{"formula": "orthorhombic ordered Sr0.5Ca0.5Ag", "sg": "Amm2, orthorhombic", "xc": "PBEsol", "Poisson's ratio from the Hill-averaged bulk and shear moduli": 0.308, "aggregate compressional wave velocity V_P [km s⁻¹]": 3.319, "S-wave velocity of the polycrystalline material [km s⁻¹]": 1.750, "θ_D^el [K]": 191.7}
{"formula": "orthorhombic TaZr2Mg", "sg": "Cmmm, orthorhombic", "xc": "PBEsol", "Poisson's ratio from the Hill-averaged bulk and shear moduli": 0.323, "aggregate compressional wave velocity V_P [km s⁻¹]": 4.148, "S-wave velocity of the polycrystalline material [km s⁻¹]": 2.119, "θ_D^el [K]": 257.0}
{"formula": "ScZr3C", "sg": "Pm-3m", "xc": "LDA", "Poisson's ratio from the Hill-averaged bulk and shear moduli": 0.283, "aggregate compressional wave velocity V_P [km s⁻¹]": 6.118, "S-wave velocity of the polycrystalline material [km s⁻¹]": 3.365, "θ_D^el [K]": 420.5}
{"formula": "cubic Mg2Ca6N", "sg": "Fm-3m, cubic", "xc": "PBEsol", "Poisson's ratio from the Hill-averaged bulk and shear moduli": 0.287, "aggregate compressional wave velocity V_P [km s⁻¹]": 5.016, "S-wave velocity of the polycrystalline material [km s⁻¹]": 2.743, "θ_D^el [K]": 294.5}
{"formula": "cubic ZnMo6Si", "sg": "Pm-3, cubic", "xc": "PBEsol", "Poisson's ratio from the Hill-averaged bulk and shear moduli": 0.279, "aggregate compressional wave velocity V_P [km s⁻¹]": 6.734, "S-wave velocity of the polycrystalline material [km s⁻¹]": 3.731, "θ_D^el [K]": 507.3}
{"formula": "cubic ordered Hf0.25Zr0.75N", "sg": "Pm-3m, cubic", "xc": "SOGGA", "Poisson's ratio from the Hill-averaged bulk and shear moduli": 0.250, "aggregate compressional wave velocity V_P [km s⁻¹]": 7.450, "S-wave velocity of the polycrystalline material [km s⁻¹]": 4.301, "θ_D^el [K]": 627.9}
{"formula": "cubic PtTa3N", "sg": "Pm-3m, cubic", "xc": "HSE06", "Poisson's ratio from the Hill-averaged bulk and shear moduli": 0.377, "aggregate compressional wave velocity V_P [km s⁻¹]": 4.732, "S-wave velocity of the polycrystalline material [km s⁻¹]": 2.100, "θ_D^el [K]": 288.0}
{"formula": "CsCl-type cesium iodide", "sg": "Pm-3m, cubic", "case": "under 0.5 GPa pressure", "xc": "PBEsol", "Poisson's ratio from the Hill-averaged bulk and shear moduli": 0.251, "aggregate compressional wave velocity V_P [km s⁻¹]": 2.380, "S-wave velocity of the polycrystalline material [km s⁻¹]": 1.373, "θ_D^el [K]": 128.5, "expt.": "CsI (CsCl structure, Pm-3m) at ambient pressure: transverse speed of sound = 1.267 km/s (polycrystal, derived from elastic constants and density, VRH average); CsI (CsCl type, Pm-3m) at ambient pressure: Poisson's ratio = 0.255 (286 K, Hill average of single-crystal elastic constants, ultrasonic pulse), longitudinal speed of sound = 2.225 km/s (286 K, Hill average from single-crystal constants, ultrasonic pulse), Debye temperature = 120 K (calorimetric)"}
{"formula": "TaIrCu4", "sg": "F-43m", "xc": "PBEsol", "Poisson's ratio from the Hill-averaged bulk and shear moduli": 0.314, "aggregate compressional wave velocity V_P [km s⁻¹]": 5.162, "S-wave velocity of the polycrystalline material [km s⁻¹]": 2.689, "θ_D^el [K]": 386.8}
{"formula": "orthorhombic Ni2AgMo", "sg": "Pmm2, orthorhombic", "xc": "PBEsol", "Poisson's ratio from the Hill-averaged bulk and shear moduli": 0.404, "aggregate compressional wave velocity V_P [km s⁻¹]": 5.153, "S-wave velocity of the polycrystalline material [km s⁻¹]": 2.066, "θ_D^el [K]": 296.2}
{"formula": "ZrPt4Sn", "sg": "F-43m", "xc": "PBEsol", "Poisson's ratio from the Hill-averaged bulk and shear moduli": 0.351, "aggregate compressional wave velocity V_P [km s⁻¹]": 4.380, "S-wave velocity of the polycrystalline material [km s⁻¹]": 2.098, "θ_D^el [K]": 271.4}
{"formula": "A15 AuNb3", "xc": "PET-OMAD-S (machine-learned potential)", "Poisson's ratio from the Hill-averaged bulk and shear moduli": 0.359, "aggregate compressional wave velocity V_P [km s⁻¹]": 4.700, "S-wave velocity of the polycrystalline material [km s⁻¹]": 2.201, "θ_D^el [K]": 285.2, "expt.": "Debye temperature = 280 K (A15, calorimetric)"}
{"formula": "cubic Pt3RuSr8", "sg": "Pm-3m, cubic", "xc": "HSE06", "Poisson's ratio from the Hill-averaged bulk and shear moduli": 0.327, "aggregate compressional wave velocity V_P [km s⁻¹]": 2.964, "S-wave velocity of the polycrystalline material [km s⁻¹]": 1.504, "θ_D^el [K]": 155.6}
{"formula": "cubic Cu2Ba", "sg": "Fd-3m, cubic", "xc": "LDA", "Poisson's ratio from the Hill-averaged bulk and shear moduli": 0.356, "aggregate compressional wave velocity V_P [km s⁻¹]": 3.360, "S-wave velocity of the polycrystalline material [km s⁻¹]": 1.587, "θ_D^el [K]": 198.8}
{"formula": "cubic PtTiSi", "sg": "F-43m, cubic", "xc": "PBEsol", "Poisson's ratio from the Hill-averaged bulk and shear moduli": 0.319, "aggregate compressional wave velocity V_P [km s⁻¹]": 5.559, "S-wave velocity of the polycrystalline material [km s⁻¹]": 2.864, "θ_D^el [K]": 374.4}
{"formula": "cubic Sc4Si3", "sg": "I-43d, cubic", "xc": "PET-OMat-S (machine-learned potential)", "Poisson's ratio from the Hill-averaged bulk and shear moduli": 0.261, "aggregate compressional wave velocity V_P [km s⁻¹]": 6.802, "S-wave velocity of the polycrystalline material [km s⁻¹]": 3.870, "θ_D^el [K]": 475.1}
{"formula": "B1 titanium carbide", "xc": "PBEsol", "Poisson's ratio from the Hill-averaged bulk and shear moduli": 0.212, "aggregate compressional wave velocity V_P [km s⁻¹]": 10.18, "S-wave velocity of the polycrystalline material [km s⁻¹]": 6.157, "θ_D^el [K]": 943.6, "expt.": "Poisson's ratio = 0.191 (NaCl type, 293 K), longitudinal speed of sound = 10.09 km/s (ceramic, 96% dense, pulse-echo ultrasonic), transverse speed of sound = 6.1 km/s (ceramic, 96% dense, pulse-echo ultrasonic), Debye temperature = 935 K (300 K)"}
{"formula": "Cs3SO4F", "sg": "P-43m", "xc": "PBEsol", "Poisson's ratio from the Hill-averaged bulk and shear moduli": 0.305, "aggregate compressional wave velocity V_P [km s⁻¹]": 3.199, "S-wave velocity of the polycrystalline material [km s⁻¹]": 1.696, "θ_D^el [K]": 199.3}
{"formula": "cubic RhPtScMg", "sg": "F-43m, cubic", "xc": "PBEsol", "Poisson's ratio from the Hill-averaged bulk and shear moduli": 0.374, "aggregate compressional wave velocity V_P [km s⁻¹]": 4.538, "S-wave velocity of the polycrystalline material [km s⁻¹]": 2.039, "θ_D^el [K]": 273.1}
{"formula": "cubic BiAuCaSr", "sg": "F-43m, cubic", "xc": "PBEsol", "Poisson's ratio from the Hill-averaged bulk and shear moduli": 0.288, "aggregate compressional wave velocity V_P [km s⁻¹]": 3.056, "S-wave velocity of the polycrystalline material [km s⁻¹]": 1.667, "θ_D^el [K]": 181.6}
{"formula": "cubic perovskite NbBaO3", "case": "under 15 GPa pressure", "xc": "r2SCAN", "Poisson's ratio from the Hill-averaged bulk and shear moduli": 0.299, "aggregate compressional wave velocity V_P [km s⁻¹]": 7.500, "S-wave velocity of the polycrystalline material [km s⁻¹]": 4.017, "θ_D^el [K]": 570.2}
{"formula": "cubic Ni4PtZr", "sg": "F-43m, cubic", "xc": "PBEsol", "Poisson's ratio from the Hill-averaged bulk and shear moduli": 0.296, "aggregate compressional wave velocity V_P [km s⁻¹]": 5.658, "S-wave velocity of the polycrystalline material [km s⁻¹]": 3.046, "θ_D^el [K]": 436.2}
{"formula": "YNi4In", "sg": "F-43m", "xc": "HSE06", "Poisson's ratio from the Hill-averaged bulk and shear moduli": 0.332, "aggregate compressional wave velocity V_P [km s⁻¹]": 4.985, "S-wave velocity of the polycrystalline material [km s⁻¹]": 2.499, "θ_D^el [K]": 344.2}
{"formula": "half-Heusler CoTiAs", "xc": "LDA", "Poisson's ratio from the Hill-averaged bulk and shear moduli": 0.277, "aggregate compressional wave velocity V_P [km s⁻¹]": 6.741, "S-wave velocity of the polycrystalline material [km s⁻¹]": 3.746, "θ_D^el [K]": 517.7}